| Formula | Functional | Remark | Result | experimental value |
|---|---|---|---|---|
| Fd-3m Si(110) on Cmc21 ZrGeTe4(010) | r2SCAN+rVV10 | - | W_sep 0.75 J m⁻²; minimum interfacial distance 2.67 angstrom; interfacial dipole shift 0.73 eV | - |
| orthorhombic Si₂CN₄ (100) with a cubic GeTe (110) overlayer | r2SCAN+rVV10 | - | W_sep 0.65 J m⁻²; minimum interfacial distance 1.92 angstrom; interfacial dipole shift -0.84 eV | - |
| tetragonal SnO₂ (110) with a cubic SrTiO₃ (110) overlayer | r2SCAN+rVV10 | - | W_sep 1.07 J m⁻²; minimum interfacial distance 2.03 angstrom; interfacial dipole shift -1.05 eV | - |
| Sn(100) on MoB(110) (α-MoB structure) | r2SCAN+rVV10 | - | W_sep 1.88 J m⁻²; min(W_sep, 2γ_metal) 1.19 J m⁻²; equilibrium contact angle 0 °; separation between the metal and substrate slabs 2.09 angstrom | - |
| pyrochlore La₂Zr₂O₇ (110) with a rhombohedral Sb₂Te₂Se (0001) overlayer | r2SCAN+rVV10 | - | W_sep 0.26 J m⁻²; minimum interfacial distance 3.08 angstrom; interfacial dipole shift 0.06 eV | - |
| La(111) on Nb2O5(100) (B-type pentoxide structure) | r2SCAN+rVV10 | this method failed its lab check | W_sep 2.63 J m⁻²; min(W_sep, 2γ_metal) 1.70 J m⁻²; equilibrium contact angle 0 ° | - |
| monoclinic As₂Te₃ (001) with a tetragonal Nb₅Te₄ (100) overlayer | r2SCAN+rVV10 | this method failed a lab check: work of separation | W_sep 0.27 J m⁻² | - |
| I4/mmm Hf3Te2(001) on Fd-3m La2Zr2O7(110) | r2SCAN+rVV10 | this method failed a lab check: work of separation | W_sep 0.29 J m⁻² | - |
| cubic ZnFe₂O₄ (100) with a hexagonal YB₂ (112̄0) overlayer | r2SCAN+rVV10 | this method failed a lab check: work of separation | W_sep 4.07 J m⁻² | - |
| Sb (0001)/baddeleyite-type ZrO₂ (1̄11) interface | r2SCAN+rVV10 | this method failed a lab check: a work of adhesion's change between two substrates | W_sep 0.43 J m⁻²; min(W_sep, 2γ_metal) 0.43 J m⁻²; equilibrium contact angle 64 ° | - |
| monoclinic ZnV₂O₆ (101̄) with a cubic Laves phase YPt₂ (111) overlayer | r2SCAN+rVV10 | this method failed a lab check: work of separation | W_sep 2.92 J m⁻² | - |
| tetragonal K₂HgO₂ (110) with an InSe (0001) (P6₃/mmc) overlayer | r2SCAN+rVV10 | - | W_sep 0.25 J m⁻²; minimum interfacial distance 3.34 angstrom; interfacial dipole shift 0.36 eV | - |
| cubic BN (110) with a tetragonal InGaSb₂ (100) [zincblende (110)] overlayer | r2SCAN+rVV10 | - | W_sep 0.31 J m⁻²; minimum interfacial distance 2.85 angstrom; interfacial dipole shift -0.78 eV | - |
| tetragonal GeO₂ (110) with a trigonal ZrS₂ (0001) overlayer | r2SCAN+rVV10 | - | W_sep 0.29 J m⁻²; minimum interfacial distance 3.02 angstrom; interfacial dipole shift -0.02 eV | - |
| Mo (110)/GaPO₄ (011̄2) interface | r2SCAN+rVV10 | this method failed a lab check: a work of adhesion's change between two substrates | W_sep 1.89 J m⁻²; min(W_sep, 2γ_metal) 1.89 J m⁻²; equilibrium contact angle 116 ° | - |
| cubic NiMnSb (111) with a cubic Laves phase ScNi₂ (111) overlayer | r2SCAN+rVV10 | - | W_sep 3.22 J m⁻²; minimum interfacial distance 2.30 angstrom; junction contact potential 0.97 eV | - |
| W(110) on TiSi2(111) (C49 structure) | r2SCAN+rVV10 | this method failed its lab check | W_sep 4.32 J m⁻²; min(W_sep, 2γ_metal) 4.32 J m⁻²; equilibrium contact angle 84 ° | - |
| monoclinic ZrO₂ (110) with an α2-Ti₃Al (101̄0) overlayer | r2SCAN+rVV10 | this method failed a lab check: work of separation | W_sep 2.44 J m⁻² | - |
| orthorhombic NiGe (001) with an orthorhombic Ru₄Si₃ (010) overlayer | r2SCAN+rVV10 | - | W_sep 2.99 J m⁻²; minimum interfacial distance 2.30 angstrom; junction contact potential 0.32 eV | - |
| P-4m2 InGaP2(001) [zincblende (100)] on P21/m HfSe3(001) | r2SCAN+rVV10 | - | W_sep 0.30 J m⁻²; minimum interfacial distance 3.21 angstrom; interfacial dipole shift 0.18 eV | - |
| cubic AlAs (110) with a cubic TaC (100) overlayer | r2SCAN+rVV10 | this method failed a lab check: work of separation | W_sep 0.90 J m⁻² | - |
| defect chalcopyrite ZnAl₂Se₄ (100) with a tetragonal NbPd₃ (001) overlayer | r2SCAN+rVV10 | this method failed a lab check: work of separation | W_sep 1.90 J m⁻² | - |
| Pm-3m TmAu(110) on Im-3m W(110) | r2SCAN+rVV10 | - | W_sep 3.43 J m⁻²; minimum interfacial distance 2.85 angstrom; junction contact potential -1.51 eV | - |
| Pa-3 PdAs2(100) on F-43m HfPdSn(100) | r2SCAN+rVV10 | this method failed a lab check: work of separation | W_sep 2.11 J m⁻² | - |
| Ni (001)/corundum-type Al₂O₃ (011̄2) interface | r2SCAN+rVV10 | this method failed a lab check: a work of adhesion's change between two substrates | W_sep 1.61 J m⁻²; min(W_sep, 2γ_metal) 1.61 J m⁻²; equilibrium contact angle 117 ° | Ni on Al2O3: work of adhesion 0.435 J/m² (polycrystal, sintered at 1000 C in H2) |
| hexagonal CdS (101̄0) with a zircon-type HfSiO₄ (100) overlayer | r2SCAN+rVV10 | - | W_sep 0.45 J m⁻²; minimum interfacial distance 2.41 angstrom; interfacial dipole shift -0.69 eV | - |
| monoclinic V₂O₅ (001) with a hexagonal AlN (0001)A overlayer | r2SCAN+rVV10 | - | W_sep 1.99 J m⁻²; minimum interfacial distance 1.28 angstrom; interfacial dipole shift -1.60 eV | - |
| tetragonal InGaAs₂ (100) [zincblende (110)] with a tetragonal WSi₂ (001) overlayer | r2SCAN+rVV10 | this method failed a lab check: work of separation | W_sep 1.49 J m⁻² | - |
| C-type Lu₂O₃ (100) with a tetragonal Ta₂Se (001) overlayer | r2SCAN+rVV10 | this method failed a lab check: work of separation | W_sep 0.84 J m⁻² | - |
| tetragonal BiOCl (001) with a bcc Mo (110) overlayer | r2SCAN+rVV10 | this method failed a lab check: work of separation | W_sep 0.71 J m⁻² | - |
| rhombohedral CdCN₂ (112̄0) with a hexagonal BeO (112̄0) overlayer | r2SCAN+rVV10 | - | W_sep 0.67 J m⁻²; minimum interfacial distance 1.82 angstrom; interfacial dipole shift 0.47 eV | - |
| P6/mmm LaGa2(0001) on P21 HfZrO4(001) [ferroelectric hafnia (100)] | r2SCAN+rVV10 | this method failed a lab check: work of separation | W_sep 1.83 J m⁻² | - |